Computed values

Task: estimate the DFT-r2SCAN result for K₂Zr₄O₃N₃ (space group #164).
Answer: volumetric mass density 5.40 g/cm^3, decomposition energy (negative if stable) 88 meV/atom, cohesive energy 6.18 eV per atom and density of states at the Fermi energy 0.22 per eV per atom

Task: estimate the DFT-r2SCAN result for TaNb₃₈O₄₀ (space group #75).
Answer: volumetric mass density 7.38 g/cm^3, decomposition energy (negative if stable) 37 meV/atom, cohesive energy 6.84 eV per atom and density of states at the Fermi energy 0.36 per eV per atom

Q: What does r2SCAN+rVV10 give for Sr3ScAlN4 (space group Pnna)?
A: The volumetric mass density is 4.31 g/cm^3, the decomposition energy (negative if stable) is 29 meV/atom and the cohesive energy is 4.97 eV per atom.

Task: estimate the DFT-r2SCAN result for Hf₁₀Ge₄Si₈SbTe (space group #25).
Answer: volumetric mass density 9.85 g/cm^3, decomposition energy (negative if stable) 30 meV/atom, cohesive energy 5.76 eV per atom and density of states at the Fermi energy 0.32 per eV per atom

Q: What does DFT-r2SCAN give for ScZr₃C₂ (space group #10)?
A: The volumetric mass density is 5.44 g/cm^3, the decomposition energy (negative if stable) is 45 meV/atom, the cohesive energy is 6.75 eV per atom and the density of states at the Fermi energy is 0.47 per eV per atom.

Task: estimate the DFT-r2SCAN result for NbSi2P4 (space group P63/mmc).
Answer: volumetric mass density 3.25 g/cm^3, cohesive energy 4.58 eV per atom and density of states at the Fermi energy 0.241 per eV per atom

Q: What does optB86b-vdW give for ZrSe2S (space group P21/m)?
A: The volumetric mass density is 5.19 g/cm^3 and the decomposition energy (negative if stable) is -14 meV/atom.

Task: estimate the r2SCAN+U result for Mg₃Mo₃O₈ (space group #4).
Answer: volumetric mass density 4.98 g/cm^3 and decomposition energy (negative if stable) 17 meV/atom

Task: estimate the DFT-PBEsol result for Ti4Nb4Pt9 (space group I4mm).
Answer: volumetric mass density 14.73 g/cm^3, decomposition energy (negative if stable) 42 meV/atom and density of states at the Fermi energy 0.86 per eV per atom

Task: estimate the DFT-r2SCAN result for Cu₃Ge (space group #221).
Answer: volumetric mass density 8.82 g/cm^3, cohesive energy 3.86 eV per atom and density of states at the Fermi energy 0.296 per eV per atom

Q: What does r2SCAN+rVV10 give for hcp Cd (NSP calculation)?
A: The volumetric mass density is 8.72 g/cm^3, the cohesive energy is 1.33 eV per atom and the density of states at the Fermi energy is 0.224 per eV per atom.
In the lab, Cd (P63/mmc) shows a cohesive energy of 27 kcal/mol (298 K). In the lab, Cd (hexagonal, P63/mmc) shows a density of 8.642 g/cm³ (293 K).

Task: estimate the DFT-r2SCAN result for cristobalite-type BAsO₄.
Answer: volumetric mass density 3.63 g/cm^3, decomposition energy (negative if stable) -60 meV/atom and cohesive energy 5.23 eV per atom
In the lab, it shows a density of 3.642 g/cm³ (tetragonal, calculated from X-ray cell).

Q: What does r2SCAN+rVV10 give for CsTaWN₄ (space group #147)?
A: The volumetric mass density is 6.61 g/cm^3, the decomposition energy (negative if stable) is 29 meV/atom and the cohesive energy is 6.12 eV per atom.

Task: estimate the r2SCAN+U result for Li₂MnHfO₄ (space group #76).
Answer: volumetric mass density 6.13 g/cm^3 and decomposition energy (negative if stable) 50 meV/atom

Q: What does DFT-r2SCAN give for Pb₃Bi₂₄ThTe₂₀Se₅S₃ (space group #8)?
A: The volumetric mass density is 7.71 g/cm^3, the decomposition energy (negative if stable) is 63 meV/atom, the cohesive energy is 2.77 eV per atom and the density of states at the Fermi energy is 0.26 per eV per atom.

Q: What does DFT-r2SCAN give for tetragonal BaO₂?
A: The volumetric mass density is 5.65 g/cm^3, the decomposition energy (negative if stable) is -208 meV/atom and the cohesive energy is 4.66 eV per atom.
Experiment gives it a density of 5.43 g/cm³ (tetragonal).

Q: What does r2SCAN+rVV10 give for K₂ZnSe₂ (space group #72)?
A: The volumetric mass density is 3.49 g/cm^3, the decomposition energy (negative if stable) is -46 meV/atom and the cohesive energy is 3.01 eV per atom.

Task: estimate the DFT-r2SCAN result for ZrRuTe (space group P4/nmm).
Answer: volumetric mass density 7.55 g/cm^3, decomposition energy (negative if stable) 384 meV/atom, cohesive energy 5.19 eV per atom and density of states at the Fermi energy 0.58 per eV per atom

Task: estimate the DFT-HSE06 result for Ba12Sr4Ca7GeMo8O48 (space group Cm).
Answer: volumetric mass density 5.54 g/cm^3 and decomposition energy (negative if stable) 40 meV/atom

Task: estimate the r2SCAN+rVV10 result for InSb₂Se (space group #2).
Answer: volumetric mass density 5.53 g/cm^3, decomposition energy (negative if stable) 71 meV/atom and cohesive energy 2.97 eV per atom

Task: estimate the DFT-r2SCAN result for WAl₃ (space group #12).
Answer: volumetric mass density 7.35 g/cm^3, decomposition energy (negative if stable) -4 meV/atom, cohesive energy 4.89 eV per atom and density of states at the Fermi energy 0.04 per eV per atom

Task: estimate the DFT-r2SCAN result for Mg₃Pd₄Sb (space group #229).
Answer: volumetric mass density 7.89 g/cm^3, decomposition energy (negative if stable) 12 meV/atom, cohesive energy 3.68 eV per atom and density of states at the Fermi energy 0.36 per eV per atom

Q: What does r2SCAN+rVV10 give for KNaSb₂S₄ (space group #5)?
A: The volumetric mass density is 3.42 g/cm^3, the decomposition energy (negative if stable) is 20 meV/atom and the cohesive energy is 3.32 eV per atom.

Task: estimate the DFT-r2SCAN result for Os₄ZnSi₃ (space group #123).
Answer: volumetric mass density 14.77 g/cm^3, decomposition energy (negative if stable) 94 meV/atom, cohesive energy 6.15 eV per atom and density of states at the Fermi energy 0.50 per eV per atom

Q: What does r2SCAN+rVV10 give for Ca₂SeS (space group #166)?
A: The volumetric mass density is 3.27 g/cm^3, the decomposition energy (negative if stable) is 7 meV/atom and the cohesive energy is 4.96 eV per atom.

Task: estimate the DFT-r2SCAN result for HfTa2C2 (space group P-3m1).
Answer: volumetric mass density 14.01 g/cm^3, decomposition energy (negative if stable) 119 meV/atom, cohesive energy 8.24 eV per atom and density of states at the Fermi energy 0.34 per eV per atom

Q: What does DFT-r2SCAN give for Sr3Ru2O7 (space group Ccce)?
A: The volumetric mass density is 6.09 g/cm^3, the decomposition energy (negative if stable) is -1 meV/atom, the cohesive energy is 5.39 eV per atom and the density of states at the Fermi energy is 0.24 per eV per atom.

Q: What does DFT-r2SCAN give for Ti₂PdPb (space group #129)?
A: The volumetric mass density is 8.42 g/cm^3, the cohesive energy is 4.31 eV per atom and the density of states at the Fermi energy is 0.817 per eV per atom.

Task: estimate the r2SCANh result for Ag₁₅CuNbP₁₅N₃₂ (space group #82).
Answer: volumetric mass density 6.28 g/cm^3 and decomposition energy (negative if stable) 115 meV/atom

Q: What does DFT-r2SCAN give for ZrNiIr (space group #194)?
A: The volumetric mass density is 12.66 g/cm^3, the decomposition energy (negative if stable) is -11 meV/atom, the cohesive energy is 6.53 eV per atom and the density of states at the Fermi energy is 0.53 per eV per atom.

Task: estimate the DFT-r2SCAN result for HfCuGa (space group #216).
Answer: volumetric mass density 10.01 g/cm^3, decomposition energy (negative if stable) 94 meV/atom, cohesive energy 4.74 eV per atom and density of states at the Fermi energy 0.04 per eV per atom

Task: estimate the DFT-r2SCAN result for Sc₂CO (space group #227).
Answer: volumetric mass density 4.08 g/cm^3 and decomposition energy (negative if stable) 18 meV/atom